formula; symmetry; theory; remark; result
Hf2Ti4TaNb2; P-1, triclinic; r²SCAN; -; "ω_p 2.33 eV; √⟨v_F²⟩ 1.93 ×10⁵ m/s; ρλ 19.3 ×10⁻¹⁶ Ω m²; minimum unscreened plasma frequency 1.81 eV; highest plasma frequency ω_p in any direction 2.94 eV; resistivity × MFP along the best axis 13.2 ×10⁻¹⁶ Ω m²"
CeHo2TmN4; P2/m, monoclinic; HSE06; 4f moments left out; max abs(m) in Ce atomic spheres 0.73 μB
C15H11NOS2; P-1, triclinic; r2SCAN+rVV10; -; heat of formation -0.04 eV/atom
Mo6Mn6C; Fd-3m, cubic; r2SCAN+SOC; -; spin magnetization μ₀M 0.40 T
FeRhF6; P-31c, trigonal; r2SCAN+U; -; "energy above the ground-state hull 27 meV per atom; density ρ 4.76 g/cm^3"
CsHI6; P-1; r2SCAN+rVV10; -; "energy above the ground-state hull 59 meV per atom; E_coh per atom 1.90 eV/atom; density ρ 4.09 g/cm^3; formation enthalpy with spin-orbit coupling -0.415 eV/atom"
La3ZnGa2; P4/mmm, tetragonal; r²SCAN; -; "absorption cross section per particle volume (C_abs/V) for a small sphere immersed in water, 400 to 700 nm 16 μm²/μm³; absorption cross section per particle volume (C_abs/V) for a small sphere immersed in water, 700 to 1350 nm 3.7 μm²/μm³"
Mg4RhCu; I422, tetragonal; r²SCAN; -; K_0 68 GPa